cadmium diarsenide (CdAs2) in P41212, neutral interstitial hydrogen (H(i)), in the arsenic-rich limit, using a cell of 24 atoms by PBEsol (remark: doubtful) → E_form 1.07 eV
Be2Zn3SSe4 in I-4m2 by r2SCAN+rVV10 → formation energy per atom -0.89 eV atom⁻¹
SbAsTe3 in C2/m, lead atom occupying an antimony lattice site (PbSb), on 1 of 6 sublattice sites by PET-OMat-S (machine-learned potential) (remark: doubtful: it includes the strain energy of another functional's geometry) → substitutional energy -0.34 eV
La-Rh-Ag compound La8Rh5Ag in I-4, iridium atom occupying a rhodium lattice site (IrRh) (site 2 of 2), on 1 of 10 sublattice sites by rev-vdW-DF2 (remark: doubtful: it includes the strain energy of another functional's geometry) → substitutional energy 0.09 eV
Sr-Ca-Pt compound SrCa2Pt9 in C2/m, hafnium atom occupying a calcium lattice site (HfCa), on 1 of 6 sublattice sites by r2SCAN+SOC → electronic density of states near the Fermi level (within about 0.4 eV) 0.579 states/eV per atom
Cu4TiTe4 in I-42m by PET-OMat-S (machine-learned potential) → compression modulus 52 GPa
pyrite-type stannic oxide in Pa-3, yttrium atom occupying a tin lattice site (YSn), on 1 of 8 sublattice sites by r²SCAN → substitutional energy -3.11 eV
Sc-Zr-Al compound ScZr2Al in P4/mmm, hafnium atom occupying a zirconium lattice site (HfZr), on 1 of 16 sublattice sites by PBEsol → substitutional energy 0.13 eV
magnesium scandium manganese sulfide Mg2Sc3MnS8 in R-3m by HSE12s → maximum site-projected spin moment 4.318 μB
scandium iridium bismuth oxide Sc2IrBiO8 in Cmmm by TM (remark: not the ground state) → calculated gap between the highest occupied and lowest unoccupied levels 0.023 eV
CaTaIr in P4/nmm by PET-OMAD-S (machine-learned potential) → volume 22.7 Å³/atom
chalcopyrite MgSnSb2(110) surface, 4.6 Å thin film by HISS → conduction band minimum below the vacuum level 4.17 eV